Computed values

formula & space group & system & functional & remark & result \\
\hline
ordered InAs$_{0.2}$Sb$_{0.8}$ & Cm & neutral In antisite on the Sb site (site 2 of 4), 30-atom supercell, referenced to the pure elements & PBEsol & doubtful & E$_{form}$ 1.30 eV \\
TaSnTiSe$_6$ & P3m1 & In atom occupying a Sn lattice site, 1 of 4 replaced & LDA & - & near-Fermi-level density of states (DOS, window half-width ≈ 0.4 eV) 0.425 states/eV per atom \\
Cu$_2$Ba$_2$O$_3$ (100) surface & C2/m & slab thickness = 12.9 Å & HSE06 & - & computed minimum direct energy gap 3.469 eV \\
Cu$_2$MgSr & P6$_3$/mmc & neutral Cu antisite on the Mg site, 32 atoms per supercell & HSEsol & - & near-Fermi-level density of states (DOS, window half-width ≈ 0.4 eV) 0.395 states/eV per atom \\